## In2TeSe, sheet, +1% uniaxial strain in its plane, at right angles to a shortest lattice vector
PBEsol results
remark: without LO-TO splitting
highest-frequency Γ mode without LO–TO splitting: 211 cm^-1

## Co3Cu3Al2 [R-3m]
SevenNet-l3i5 (machine-learned potential) results
remark: without LO-TO splitting
highest-frequency Γ mode without LO–TO splitting: 326 cm^-1

## PdFe [Pm-3m], at the lattice parameters of CoFe
SevenNet-l3i5 (machine-learned potential) results
remark: without LO-TO splitting
highest-frequency Γ mode without LO–TO splitting: 225 cm^-1

## InAlO3 [R32]
PBEsol results
remark: without LO-TO splitting
highest-frequency Γ mode without LO–TO splitting: 668 cm^-1

## CuPt-ordered GaAlAs2, -1% isotropic strain within the (0001) plane
PBE results
remark: without LO-TO splitting
highest-frequency Γ mode without LO–TO splitting: 352 cm^-1

## HfRh3 [Pm-3m], -1.2% isotropic strain within the (001) plane
rev-vdW-DF2 results
remark: without LO-TO splitting
highest-frequency Γ mode without LO–TO splitting: 213 cm^-1

## LiInPCl [R3m], at a pressure of 8 GPa
PBE+D3(BJ) results
remark: without LO-TO splitting
highest-frequency Γ mode without LO–TO splitting: 326 cm^-1

## NbWTi2O8 [Pm]
PET-OMat-S (machine-learned potential) results
remark: without LO-TO splitting
highest-frequency Γ mode without LO–TO splitting: 695 cm^-1

## AlCu [P-6m2], +2% [1-100] uniaxial strain
EAM (force field) results
remark: without LO-TO splitting
highest-frequency Γ mode without LO–TO splitting: 306 cm^-1

## SnGe4S5 [I4/mmm]
MACE-MPA-0 (machine-learned potential) results
remark: without LO-TO splitting
highest-frequency Γ mode without LO–TO splitting: 276 cm^-1

## TiMoHf2 [Fm-3m]
PET-OMat-S (machine-learned potential) results
remark: without LO-TO splitting
highest-frequency Γ mode without LO–TO splitting: 176 cm^-1

## GdPtSb [F-43m]
r²SCAN results
remark: without LO-TO splitting
highest-frequency Γ mode without LO–TO splitting: 151 cm^-1

## Al2SeS [R3m]
PBE+D3(BJ) results
remark: without LO-TO splitting
highest-frequency Γ mode without LO–TO splitting: 478 cm^-1

## In6N5P [Cm]
MACE-MPA-0 (machine-learned potential) results
remark: without LO-TO splitting
highest-frequency Γ mode without LO–TO splitting: 518 cm^-1

## NaMoSe3 [Pm-3m]
PET-MAD-S 1.6 (machine-learned potential) results
remark: without LO-TO splitting
highest-frequency Γ mode without LO–TO splitting: 193 cm^-1

## GaBP2 [P-4m2], at the lattice parameters of AlBP2
r²SCAN results
remark: without LO-TO splitting
highest-frequency Γ mode without LO–TO splitting: 675 cm^-1